First-principles data

Calculations on the (10-10) Ta2Ni3Ge surface (#194) (12.6-Å-thick slab) with hybrid DFT (HSE06) (remark: doubtful: it includes the strain energy of another functional's geometry) yield a surface energy σ of 2.63 J/m^2.
With GAM, we obtain for the (1 0 1) Ti4TaRu5 surface (#123) (12.0-Å-thick slab) (remark: doubtful: it includes the strain energy of another functional's geometry) a surface energy σ of 3.40 J/m^2.
Calculations on the (10-10) surface of Ca3PdAl3Ge2 (P-62m) (6.0 Å film) with hybrid DFT (HSE06) (remark: doubtful: it includes the strain energy of another functional's geometry) yield a surface energy σ of 1.18 J/m^2.
With DFT-PBEsol, we obtain for the (0 1 0) Ca2CdSb2 surface (#62) (4.6-Å-thick slab) a surface energy σ of 0.74 J/m^2.
Calculations on the (0 1 0) laurionite-type HPbOI surface (6.3-Å-thick slab) with DFT (r2SCAN) yield a surface energy σ of 0.28 J/m^2.
Calculations on the (0 0 1) Ni8SnAs2 surface (#2) (12.0-Å-thick slab) with DFT-PBEsol yield a surface energy σ of 1.73 J/m^2.
With MACE-MPA-0 (machine-learned potential), we obtain for the (11-20) surface of Mn2AsSb (P-6m2) (7.5 Å film) a surface energy σ of 0.90 J/m^2.
Calculations on the (1 0 0) Au3InSb2 surface (#139) (7.9-Å-thick slab) with r2SCAN+SOC (remark: doubtful: it includes the strain energy of another functional's geometry) yield a surface energy σ of 0.70 J/m^2.
With DFT (LDA), we obtain for the (100) surface of RbAuSeS2 (C2/c) (12.1 Å film) (remark: doubtful: it includes the strain energy of another functional's geometry) a surface energy σ of 0.17 J/m^2.
With mBEEF, we obtain for the (1 1 0) NbAu surface (#123) (8.0-Å-thick slab) (remark: doubtful: it includes the strain energy of another functional's geometry) a surface energy σ of 1.79 J/m^2.
Calculations on the (0 1 0) Ag2Te3 surface (#71) (13.0-Å-thick slab) with MS-PBEl (remark: doubtful: it includes the strain energy of another functional's geometry) yield a surface energy σ of 0.35 J/m^2.
With DFT-PBEsol, we obtain for the (1 1 0) MgZrIrIn surface (#216) (9.3-Å-thick slab) a surface energy σ of 1.63 J/m^2.